DFT results

| compound | symmetry | theory | result |
|---|---|---|---|
| SrRhIrO6 | P312 | r²SCAN | energy above hull (E_hull) 26 meV per atom; cohesive energy 4.88 eV atom⁻¹; mass per unit volume 6.35 g cm⁻³; ΔH_f (incl. SOC) -1.401 eV atom⁻¹ |
| La2NiRh4Sn3 | P-4m2 | r²SCAN | nearest-neighbour bond length d(Ni–Rh) 2.60 Å; nearest-neighbour bond length d(Rh–Sn) 2.60 Å; nearest-neighbour bond length d(La–Rh) 3.31 Å |
| RuI3Cl | Cmcm | r2SCAN+rVV10 | net magnetization 0.00 μB per atom |
| Ru2HfAl | P4/mmm | r²SCAN | Ru 4d projected DOS at the Fermi level (states/eV per Ru atom) 0.59; Hf 5d projected DOS at the Fermi level (states/eV per Hf atom) 0.36; Al 3p projected DOS at the Fermi level (states/eV per Al atom) 0.22 |
| Ca3NiP4 | Immm | r²SCAN | bare plasma frequency ω_pl 1.40 eV; RMS Fermi velocity 2.62 ×10⁵ m/s; product of electrical resistivity ρ and carrier mean free path λ 72.1 ×10⁻¹⁶ Ω m²; smallest intraband plasma frequency 0.77 eV; highest plasma frequency ω_p in any direction 1.92 eV; product of bulk resistivity and mean free path (ρ_0λ) along the optimal axis 44.8 ×10⁻¹⁶ Ω m² |
| Mn3Pt4Cu | Pmmm | r²SCAN | net magnetization 0.57 μB per atom |
| C17H13NO | P-1 | r2SCAN+rVV10 | formation enthalpy -0.04 eV atom⁻¹ |
| Ba2Pt4AgSn3 | P-4m2 | r²SCAN | reflectivity for light of wavelength 450 nm 42 %; reflectivity for light of wavelength 550 nm 55 %; reflectivity for light of wavelength 633 nm 57 %; reflectivity for light of wavelength 650 nm 57 % |
| PdRuF6 | R-3 | HSE06 | calculated direct gap E_g^dir 2.36 eV |
| CsYSnTe3 | P21/m | r2SCAN+rVV10 | atomic volume 40.1 Å^3/atom |
| FeNi2Cu | Pmmm | r²SCAN | resistivity–mean free path product along the worst axis 11.8 ×10⁻¹⁶ Ω m²; current spin polarization 47 % |
| Sc4RuIr3 | I4/mmm | r²SCAN | CIE L* 76; a* value 7; CIE b* 17; C* value in CIELAB color space 18 |